Computed values

| Formula | Space group | Theory | Heat of formation [eV/atom] |
|---|---|---|---|
| MgAu2Sn | Pm | r2SCAN meta-GGA | -0.32 |